DFT results

crystal, case, functional, remark, initial-state ΔBE(Zn 1s) vs. the Zn mean in the defect-free film [eV]
amorphous InGaZnO4 quenched at 270 K/ps, "Zn atom (neighbours O at 1.88, 1.92, 1.98 and 2.11 Å; nearest metal Zn at 3.00 Å), undefected host, quenched structure no. 7", r2SCAN meta-GGA, not checked against measurements; a learned potential made the glass, 0.03